First-principles data

crystal	space group	system	lab value	functional	remark	result
half-Heusler LiCdSb	-	-	-	hybrid DFT (HSE06)	-	theoretical band gap 0.98 eV
MnAlF5	Cmcm	-	MnAlF5 (phase not stated): ordered moment = 4.05 μB (for Mn, 1.2 K)	r²SCAN+U	-	largest atomic moment 4.19 μB; magnetisation 0.00 T; lead of parallel spins over the best other order -1 meV per magnetic atom
KPrS2	R-3m, #166	-	-	DFT (r2SCAN)	4f moments left out	net magnetic moment 0.00 μB/atom
LiMn3Pt	P212121, #19	-	-	DFT (r2SCAN)	-	net magnetic moment 0.00 μB/atom
TlGdAgTe4	P4/nmm, #129	-	-	r²SCAN+rVV10	-	formation energy -0.73 eV/atom
SrMn4Bi5	P-6m2, #187	-	-	DFT (r2SCAN)	-	volume 26.9 Å³/atom
TiOF2	R-3, #148	-	-	DFT (r2SCAN)	-	formation energy -3.52 eV/atom
ZnCr2TeSe3	R-3m, #166	metal: Zn	-	DFT (r2SCAN)	-	reduction limit against Zn 0.23 V; capacity for Zn of the first step of reduction 35 mAh/g; oxidation limit against Zn 0.58 V; capacity for Zn of the first step of oxidation 35 mAh/g
LiGdPb	P63mc, #186	-	-	DFT (r2SCAN)	-	volume 24.5 Å³/atom
Ca(O2)2	P4/mmm	-	-	DFT (r2SCAN)	-	largest atomic moment 0.27 μB; magnetisation 0.00 T; lead of parallel spins over the best other order -17.6 meV per magnetic atom
Cu2MoO5	Cm, #8	-	-	DFT (r2SCAN)	-	volume 12.0 Å³/atom
LuNiH3	Cmcm, #63	-	-	DFT (r2SCAN)	-	volume 8.6 Å³/atom